Calculated properties

* tetragonal Bi2FeMoO7 (P41, no. 76): a test of r2SCAN+rVV10's magnetic order (no splitting calculated) (remark: not an altermagnet) average altermagnetic spin splitting (HSE06) 0.000 eV
* CeMnCl6 (P42nm): a test of r2SCAN+U's magnetic order (no splitting calculated) (remark: not an altermagnet) average altermagnetic spin splitting (HSE06) 0.000 eV
* BaCuO2 (Pnma): hybrid DFT (HSE06) average altermagnetic spin splitting (HSE06) 0.006 eV
* orthorhombic CrVO4 (chromium orthovanadate) (Pmn21, no. 31): a test of r2SCAN+U's magnetic order (no splitting calculated) (remark: not an altermagnet) average altermagnetic spin splitting (HSE06) 0.000 eV
* monoclinic Mo2O5 (molybdenum(V) oxide) (C2/c, no. 15): hybrid DFT (HSE06) average altermagnetic spin splitting (HSE06) 0.291 eV
* NiCoV2O7 (Cc): hybrid DFT (HSE06) average altermagnetic spin splitting (HSE06) 0.037 eV
* Ag2TaXeF11 (C2/c): a study of an altermagnet's splitting in HSE06 (with r2SCAN+rVV10's k-mesh correction) (remark: from a coarse k-mesh) average altermagnetic spin splitting (HSE06) 0.179 eV
* orthorhombic CuCrO4 (copper chromate) (Cmcm, no. 63): a test of r2SCAN+U's magnetic order (no splitting calculated) average altermagnetic spin splitting (HSE06) 0.000 eV
* orthorhombic FeInO3 (Pnma, no. 62): hybrid DFT (HSE06) average altermagnetic spin splitting (HSE06) 0.030 eV
* cubic MgMo2O4 (Fd-3m, no. 227): a test of r2SCAN+U's magnetic order (no splitting calculated) (remark: not an altermagnet) average altermagnetic spin splitting (HSE06) 0.000 eV
* FeInReO6 (P-421m): a test of r2SCAN's magnetic order (no splitting calculated) (remark: not an altermagnet) average altermagnetic spin splitting (HSE06) 0.000 eV
* monoclinic NaCuVF7 (C2/c, no. 15): hybrid DFT (HSE06) average altermagnetic spin splitting (HSE06) 0.078 eV
* monoclinic BaCrRuH6 (Cc, no. 9): hybrid DFT (HSE06) average altermagnetic spin splitting (HSE06) 0.122 eV
* triclinic MnFeF6 (P-1, no. 2): a test of r2SCAN+U's magnetic order (no splitting calculated) (remark: not an altermagnet) average altermagnetic spin splitting (HSE06) 0.000 eV
* monoclinic LuMnSiO5 (C2/c, no. 15): hybrid DFT (HSE06) average altermagnetic spin splitting (HSE06) 0.078 eV
* orthorhombic Fe2VO5 (Cmc21, no. 36): a test of r2SCAN+U's magnetic order (no splitting calculated) (remark: not an altermagnet) average altermagnetic spin splitting (HSE06) 0.000 eV
* tetragonal CuCl2 (cupric chloride) (I-42d, no. 122): hybrid DFT (HSE06) average altermagnetic spin splitting (HSE06) 0.017 eV
* monoclinic FeVSiO5 (C2/c, no. 15): a test of r2SCAN+U's magnetic order (no splitting calculated) (remark: not an altermagnet, but too close in energy to one to be ranked) average altermagnetic spin splitting (HSE06) 0.000 eV
* MgNiO2 (Pnnm): hybrid DFT (HSE06) average altermagnetic spin splitting (HSE06) 0.070 eV
* monoclinic Co2O(PO4) (C2/c, no. 15): a study of an altermagnet's splitting in HSE06 (with r2SCAN+U's k-mesh correction) (remark: from a coarse k-mesh) average altermagnetic spin splitting (HSE06) 0.083 eV
* NiTeO4 (P21/c): a test of r2SCAN+U's magnetic order (no splitting calculated) average altermagnetic spin splitting (HSE06) 0.000 eV
* rhombohedral perovskite LaCuO3: hybrid DFT (HSE06) average altermagnetic spin splitting (HSE06) 0.037 eV
* orthorhombic FeO3 (I222, no. 23): hybrid DFT (HSE06) average altermagnetic spin splitting (HSE06) 0.066 eV
* MnFe(PO4)2 (Pmc21): a study of an altermagnet's splitting in HSE06 (with r2SCAN+U's k-mesh correction) (remark: from a coarse k-mesh) average altermagnetic spin splitting (HSE06) 0.015 eV